According to RPBE on r²SCAN geometries, Mg diffusion via vacancies in hexagonal Ti3SiC2 (No. 194) (substitutional on the Si site, paired with V_Si) (remark: not checked against measurements; activation energies built on it missed their lab check) has a migration barrier within the (001) plane of 1.11 eV and an energy of the highest solute–vacancy exchange transition state above the lowest-energy solute–vacancy pair of 1.11 eV.
According to PBEsol on r²SCAN geometries, K diffusion via vacancies in tetragonal IrO2 (No. 136) (substitutional on the Ir site, paired with V_Ir) (remark: not checked against measurements; a structure wasn't relaxed in its final electronic state; an upper bound; activation energies built on it missed their lab check) has a migration barrier in all three dimensions of 4.68 eV and an energy of the highest solute–vacancy exchange transition state above the lowest-energy solute–vacancy pair of 1.77 eV.
According to HSE06, migration of the F_O–V_O pair in cubic Sc2O3 (path: the lowest for long-range travel, charge +3) (remark: the pair may not be bound; not checked against measurements) has a migration barrier Em of 1.11 eV.
At the optB86b-vdW on r²SCAN geometries level, Ir diffusing interstitially in trigonal Ta2N (No. 162) (remark: not checked against measurements; a lower, disordered structure isn't counted) shows a migration barrier within the (001) plane of 1.06 eV, a migration barrier in all three dimensions of 1.99 eV and a formation energy of the highest transition state for Ir migration, referenced to bulk Ir of 7.39 eV.
According to optB86b-vdW on r²SCAN geometries, Na diffusion via vacancies in cubic ScAl (No. 221) (substitutional on the Sc site, paired with V_Sc) (remark: not checked against measurements; the whole cell distorts, so it may depend on the cell's size; an upper bound; activation energies built on it missed their lab check) has a migration barrier in all three dimensions of 1.64 eV and an energy of the highest solute–vacancy exchange transition state above the lowest-energy solute–vacancy pair of 1.08 eV.
According to optB86b-vdW on r²SCAN geometries, Au migration by the interstitial mechanism in Ta4N3 (I4/mmm) (vacancy-ordered rock-salt structure) (remark: not checked against measurements; a lower path may be missing) has a migration barrier within the (001) plane of 4.33 eV, an upper bound on the 3D migration barrier of 4.74 eV and a formation energy of the highest transition state for Au migration, referenced to bulk Au of 10.12 eV.
According to RPBE on r²SCAN geometries, Ge diffusion via vacancies in trigonal V2N (No. 162) (on the V sublattice, in a pair with one V vacancy) (remark: not checked against measurements; activation energies built on it missed their lab check) has a migration barrier within the (001) plane of 3.12 eV, an upper bound on the 3D migration barrier of 3.14 eV and an energy of the highest solute–vacancy exchange transition state above the lowest-energy solute–vacancy pair of 3.12 eV.
At the r2SCAN level, diffusion of the pair of substitutional S and a vacancy on Ru sites along the Σ3 (111)[1-10] symmetric tilt grain boundary in CsCl-type RuAl (remark: not checked against measurements) shows an activation energy for migration along [1-10] of 2.44 eV and an activation energy for migration along [11-2] of 2.44 eV.
At the RPBE level, diffusion of the interstitial F along the Σ5 (310)[001] symmetric tilt grain boundary in θ-CuAl2 (remark: not checked against measurements) shows an activation energy for migration along [001] of 0.23 eV, an activation energy for migration along [1-30] of 1.30 eV, an excess migration barrier over bulk for the easiest direction of -0.04 eV and a migration barrier in the easiest direction minus the bulk's, plus the segregation energy of -0.10 eV.
At the RPBE level, diffusion of the Al self-interstitial along the coincidence interface of NiAl(110) with N-terminated wurtzite AlN(000-1) (8:11 coincidence cell, rotation angle 12.4°, AlN strained by 3.7% and -2.7%) (remark: the same calculation in r2SCAN missed its lab check; an idealized interface; the defect's lowest form includes an antisite, and might come apart; may depend on the cell's width) shows an activation energy for migration along [1-10] of 1.65 eV.
At the RPBE on r²SCAN geometries level, Mn diffusing interstitially in hexagonal TaN (No. 187) (remark: not checked against measurements) shows a migration barrier within the (001) plane of 3.24 eV, an upper bound on the 3D migration barrier of 3.49 eV and a formation energy of the highest transition state for Mn migration, referenced to bulk Mn of 10.68 eV.
At the r2SCAN level, Co diffusion via vacancies in cubic HfC (No. 225) (substitutional on the C site, paired with V_C) (remark: not checked against measurements; a lower path may be missing; activation energies built on it missed their lab check) shows a migration barrier in all three dimensions of 2.69 eV and an energy of the highest solute–vacancy exchange transition state above the lowest-energy solute–vacancy pair of 0.60 eV.
According to optB86b-vdW on r²SCAN geometries, Nb migration by the interstitial mechanism in Ti2AlC (P63/mmc) (remark: not checked against measurements) has a migration barrier within the (001) plane of 0.44 eV, a formation energy of the highest transition state for Nb migration, referenced to bulk Nb of 2.54 eV, an energy of the true interstitial relative to the lowest-energy configuration, in which it occupies a host site of 0.18 eV and an activation energy for migration as a true interstitial, with no stop on a host atom's site of 0.83 eV.
At the HSE06 on r²SCAN geometries level, Ag diffusion via vacancies in cubic ZrC (No. 225) (substitutional on the Zr site, paired with V_Zr) (remark: not checked against measurements; a lower resting form isn't counted; an upper bound; a lower path may be missing; a hybrid on so coarse a k-mesh is unreliable in a metal; activation energies built on it missed their lab check) shows a migration barrier in all three dimensions of 4.58 eV.
According to RPBE on r²SCAN geometries, Cr diffusing interstitially in hexagonal WC (No. 187) (remark: not checked against measurements) has a migration barrier within the (001) plane of 2.65 eV, an upper bound on the 3D migration barrier of 3.53 eV and a formation energy of the highest transition state for Cr migration, referenced to bulk Cr of 10.18 eV.
At the RPBE level, diffusion of the Sc self-interstitial along the Σ3 (112)[1-10] symmetric tilt grain boundary in L12 Al3Sc (remark: not checked against measurements; a path might leave an antisite behind; may depend on the cell's width) shows an activation energy for migration along [11-1] of 2.58 eV.
According to RPBE on r²SCAN geometries, Sn diffusion via vacancies in cubic HfN (No. 225) (substitutional on the Hf site, paired with V_Hf) (remark: not checked against measurements; activation energies built on it missed their lab check) has a migration barrier in all three dimensions of 3.46 eV and an energy of the highest solute–vacancy exchange transition state above the lowest-energy solute–vacancy pair of 1.13 eV.
According to optB86b-vdW on r²SCAN geometries, Ti diffusion via vacancies in cubic RuSi (No. 221) (substitutional on the Ru site, paired with V_Ru) (remark: not checked against measurements; an upper bound; sensitive to the numerical settings; activation energies built on it missed their lab check) has a migration barrier in all three dimensions of 3.45 eV and an energy of the highest solute–vacancy exchange transition state above the lowest-energy solute–vacancy pair of 1.80 eV.
At the PBEsol on r²SCAN geometries level, W migration by the vacancy mechanism in IrSi (Pnma) (on Ir's site, paired with a vacancy of Ir, axes b < a < c) (remark: not checked against measurements; a lower path may be missing; activation energies built on it missed their lab check) shows an Em along [010] of 3.36 eV, an upper bound on Em for in-plane migration in (100) of 3.36 eV, an upper bound on the 3D migration barrier of 3.51 eV and an energy of the highest solute–vacancy exchange transition state above the lowest-energy solute–vacancy pair of 3.36 eV.
According to optB86b-vdW on r²SCAN geometries, Cu migration by the vacancy mechanism in IrAl (Pm-3m) (on Ir's site, paired with a vacancy of Ir) (remark: not checked against measurements; an upper bound; activation energies built on it missed their lab check) has a migration barrier in all three dimensions of 4.21 eV and an energy of the highest solute–vacancy exchange transition state above the lowest-energy solute–vacancy pair of 1.64 eV.
At the PBEsol on r²SCAN geometries level, Co diffusion via vacancies in cubic OsAl (No. 221) (substitutional on the Os site, paired with V_Os) (remark: not checked against measurements; an upper bound; activation energies built on it missed their lab check) shows a migration barrier in all three dimensions of 2.94 eV and an energy of the highest solute–vacancy exchange transition state above the lowest-energy solute–vacancy pair of 2.93 eV.
According to PBEsol, diffusion of the pair of substitutional Ag and a vacancy on Ni sites along the Σ3 (111)[1-10] symmetric tilt grain boundary in CsCl-type NiAl (remark: not checked against measurements; a lower path may exist) has an activation energy for migration along [1-10] of 2.83 eV, an activation energy for migration along [11-2] of 2.83 eV, an excess migration barrier over bulk for the easiest direction of 0.24 eV and a migration barrier in the easiest direction minus the bulk's, plus the segregation energy of -0.63 eV.
At the PBEsol level, diffusion of the interstitial Cu along the Σ11 (113)[1-10] symmetric tilt grain boundary in rock-salt TiN (remark: not checked against measurements; a path might leave an antisite behind) shows an activation energy for migration along [33-2] of 2.89 eV, an excess migration barrier over bulk for the easiest direction of -0.59 eV and a migration barrier in the easiest direction minus the bulk's, plus the segregation energy of -8.05 eV.
At the optB86b-vdW on r²SCAN geometries level, Zn diffusing interstitially in cubic W (No. 223) (remark: not checked against measurements; activation energies built on it missed their lab check) shows a migration barrier in all three dimensions of 0.35 eV.